{"formula": "methylated amorphous SiO2 (a model of SiOCH), with 2.8 Si-CH3 and 1.4 OH per nm²", "case": "reaction O-H* + Hf(MeCp)2Me2 → O-Hf(MeCp)2Me* + CH4 (Hf(MeCp)2Me2 = dimethylbis(methylcyclopentadienyl)hafnium), 1.45 nm² cell, gas at 10 Pa", "xc": "transition-state theory on ωB97M-V//r²SCAN+rVV10", "remark": "r2SCAN+rVV10 missed its lab check on sticking probabilities; one patch of a glass that a learned potential made; the slab may have a lower form", "Arrhenius activation energy of the reaction from the adsorbed state (250 °C) [eV]": 0.42, "log10 of the rate constant of the reaction from the adsorbed state in s⁻¹ (250 °C)": 7.2, "log10 of the reverse rate constant in s⁻¹ (250 °C)": -13.0, "log10 of the reaction probability per collision (250 °C)": -3.1}
{"formula": "amorphous HfO₂ film surface with an areal OH density of 6.7/nm²", "case": "reaction O-H* + Ru(EtCp)2 → O-Ru(EtCp)* + EtCpH (Ru(EtCp)2 = bis(ethylcyclopentadienyl)ruthenium) at a full inhibitor layer of bis(dimethylamino)dimethylsilane (bound by SiMe2(NMe2)2 + H* → SiC4H12N* + C2H7N; 1.7 per nm²), 1.19 nm² supercell, gas pressure 10 Pa", "xc": "transition-state theory on rev-vdW-DF2//r²SCAN+rVV10", "remark": "not checked against measurements; a surface atom is drawn up, over an unknown barrier; an unconfirmed saddle; one patch of a glass that a learned potential made; with estimated vibrations", "Arrhenius activation energy of the reaction from the adsorbed state (250 °C) [eV]": 3.65, "log10 of the rate constant of the reaction from the adsorbed state in s⁻¹ (250 °C)": -22.7, "log10 of the reverse rate constant in s⁻¹ (250 °C)": 7.8, "log10 of the reaction probability per collision (250 °C)": -35.5}
{"formula": "clean C54-TiSi₂(001) surface", "case": "reaction Hf(NMe2)4 → C8H23HfN4* + H* (by C-H scission; Hf(NMe2)4 = tetrakis(dimethylamido)hafnium), 1.57 nm² supercell, gas pressure 10 Pa", "xc": "transition-state theory on r²SCAN+rVV10", "remark": "this method missed its lab check on sticking probabilities; the slab has a lower form; with estimated vibrations", "Arrhenius activation energy of the reaction from the adsorbed state (250 °C) [eV]": 0.97, "log10 of the prefactor of the reaction from the adsorbed state in s⁻¹ (250 °C)": 12.7, "log10 of the rate constant of the reaction from the adsorbed state in s⁻¹ (250 °C)": 3.3, "log10 of the reverse rate constant in s⁻¹ (250 °C)": 9.7, "log10 of the reaction probability per collision (250 °C)": 0.0}
{"formula": "AlN(0001) with 0.75 ML NH₂ + 0.25 ML NH₃ on the surface Al atoms", "case": "reaction Mo(C6H6)2 → Mo(C6H6)* + C6H6, 1.00 nm² supercell, gas pressure 10 Pa", "xc": "transition-state theory on HSE06-D3(BJ)//r²SCAN+rVV10", "remark": "r2SCAN+rVV10 missed its lab check on sticking probabilities; a lower path may exist; an upper limit; from a constrained structure, not a true saddle; the polar slab has an unscreened field; with estimated vibrations", "Arrhenius activation energy of the reaction from the adsorbed state (250 °C) [eV]": 2.36, "log10 of the rate constant of the reaction from the adsorbed state in s⁻¹ (250 °C)": -10.8}
{"formula": "clean tungsten (110) surface", "case": "reaction Ta(NMe2)5 → Ta(NMe2)4* + NMe2* (Ta(NMe2)5 = pentakis(dimethylamido)tantalum) at a full inhibitor layer of (dimethylamino)trimethylsilane (bound by SiMe3(NMe2) → SiC5H14N* + ½ H2; 2.0 per nm²), 1.48 nm² supercell, gas pressure 10 Pa", "xc": "transition-state theory on r²SCAN+rVV10", "remark": "not checked against measurements; the inhibitors move aside, over an unknown barrier; with estimated vibrations", "Arrhenius activation energy of the reaction from the adsorbed state (250 °C) [eV]": 2.65, "log10 of the prefactor of the reaction from the adsorbed state in s⁻¹ (250 °C)": 9.6, "log10 of the rate constant of the reaction from the adsorbed state in s⁻¹ (250 °C)": -15.9, "log10 of the reaction probability per collision (250 °C)": -30.6}
{"formula": "clean molybdenum (110) surface", "case": "reaction MoO2Cl2 → MoOCl2* + O* at a full inhibitor layer of 1-hexyne (bound by BuCCH → C6H9* + ½ H2; 5.9 per nm²), less one molecule per cell,, 1.54 nm² supercell, gas pressure 10 Pa", "xc": "transition-state theory on rev-vdW-DF2//r²SCAN+rVV10", "remark": "not checked against measurements; from a constrained structure, not a true saddle; other bonds change too; the top may be a constrained point on the way into the layer; with estimated vibrations", "Arrhenius activation energy of the reaction from the adsorbed state (400 °C) [eV]": 0.36, "log10 of the rate constant of the reaction from the adsorbed state in s⁻¹ (400 °C)": 9.5, "log10 of the reverse rate constant in s⁻¹ (400 °C)": -9.2, "log10 of the reaction probability per collision (400 °C)": -4.3}
{"formula": "a-Si₃N₄ with 4.3 NH₂/nm² and 4.3 NH/nm²", "case": "reaction Mo(CO)6 → Mo(CO)5* + CO at a full inhibitor layer of trichloro(propyl)silane (bound by Si(nPr)Cl3 + H* → SiC3H7Cl2* + HCl; 2.6 per nm²), 1.16 nm² supercell, gas pressure 10 Pa", "xc": "transition-state theory on r²SCAN+rVV10", "remark": "not checked against measurements; its edge-sharing tetrahedra may be unusually reactive; one patch of a glass that a learned potential made; the slab has a lower form; with estimated vibrations", "Arrhenius activation energy of the reaction from the adsorbed state (250 °C) [eV]": 2.37, "log10 of the prefactor of the reaction from the adsorbed state in s⁻¹ (250 °C)": 12.2, "log10 of the rate constant of the reaction from the adsorbed state in s⁻¹ (250 °C)": -10.6, "log10 of the reverse rate constant in s⁻¹ (250 °C)": 5.3, "log10 of the reaction probability per collision (250 °C)": -22.3}
{"formula": "bare TiN(100)", "case": "reaction [C4H9O3P]H* + MoF6 → [C4H9O3P]MoF5* + HF at a full inhibitor layer of butylphosphonic acid (bound by BuPO3H2 → PC4H10O3* + ½ H2; 5.6 per nm²), 1.78 nm² cell, gas at 10 Pa", "xc": "transition-state theory on r²SCAN+rVV10", "remark": "not checked against measurements; from a constrained structure, not a true saddle; its electronic state is in doubt; the adsorbed precursor is ionized, so this holds only at about one per cell; with estimated vibrations", "Arrhenius activation energy of the reaction from the adsorbed state (400 °C) [eV]": 3.83, "log10 of the prefactor of the reaction from the adsorbed state in s⁻¹ (400 °C)": 10.8, "log10 of the rate constant of the reaction from the adsorbed state in s⁻¹ (400 °C)": -17.9}
{"formula": "amorphous Ta2O5 with 4.7 OH per nm²", "case": "reaction O-H* + HfCl4 → O-HfCl3* + HCl at a full inhibitor layer of acetylacetone (enol) (bound by Hacac + OH* → C5H7O2* + H2O; 3.1 per nm²), less one molecule per cell,, 1.27 nm² cell, gas at 10 Pa", "xc": "transition-state theory on r²SCAN+rVV10", "remark": "not checked against measurements; from a constrained structure, not a true saddle; one patch of a glass that a learned potential made; the slab has a lower form; with estimated vibrations", "Arrhenius activation energy of the reaction from the adsorbed state (250 °C) [eV]": 0.85, "log10 of the prefactor of the reaction from the adsorbed state in s⁻¹ (250 °C)": 13.1, "log10 of the rate constant of the reaction from the adsorbed state in s⁻¹ (250 °C)": 4.9, "log10 of the reverse rate constant in s⁻¹ (250 °C)": 11.9, "log10 of the reaction probability per collision (250 °C)": 0.0}
{"formula": "silicon (100) surface, 2×1 dimer reconstruction, with one hydrogen atom on each dimer atom", "case": "reaction Mo(C6H6)2 → Mo(C6H6)* + C6H6, 1.18 nm² supercell, gas pressure 10 Pa", "xc": "transition-state theory on rev-vdW-DF2//r²SCAN+rVV10", "remark": "this method missed its lab check on sticking probabilities; a lower path may exist; other bonds change too; the saddle covers only part of the step", "Arrhenius activation energy of the reaction from the adsorbed state (250 °C) [eV]": 1.54, "log10 of the rate constant of the reaction from the adsorbed state in s⁻¹ (250 °C)": -1.6, "log10 of the reverse rate constant in s⁻¹ (250 °C)": 3.2}
{"formula": "clean platinum (111) surface", "case": "reaction BuSH → SBu* + H* (by S-H scission; BuSH = butanethiol), 1.07 nm² supercell, gas pressure 10 Pa", "xc": "transition-state theory on optB88-vdW//r²SCAN+rVV10", "remark": "r2SCAN+rVV10 missed its lab check on sticking probabilities; its electronic state is in doubt", "Arrhenius activation energy of the reaction from the adsorbed state (250 °C) [eV]": 0.11, "log10 of the rate constant of the reaction from the adsorbed state in s⁻¹ (250 °C)": 11.6, "log10 of the reverse rate constant in s⁻¹ (250 °C)": 6.6, "log10 of the reaction probability per collision (250 °C)": 0.0}
{"formula": "amorphous Al₂O₃ film surface with an areal OH density of 7.2/nm²", "case": "reaction O-H* + Ru(EtCp)2 → O-Ru(EtCp)* + EtCpH (Ru(EtCp)2 = bis(ethylcyclopentadienyl)ruthenium) at a full inhibitor layer of (dimethylamino)trimethylsilane (bound by SiMe3(NMe2) + H* → SiC3H9* + C2H7N; 2.7 per nm²), 1.11 nm² supercell, gas pressure 10 Pa", "xc": "transition-state theory on rev-vdW-DF2//r²SCAN+rVV10", "remark": "not checked against measurements; a higher saddle may lie on the way; from a constrained structure, not a true saddle; one patch of a glass that a learned potential made; the slab has a lower form; with estimated vibrations", "Arrhenius activation energy of the reaction from the adsorbed state (250 °C) [eV]": 3.61, "log10 of the rate constant of the reaction from the adsorbed state in s⁻¹ (250 °C)": -22.9, "log10 of the reaction probability per collision (250 °C)": -35.4}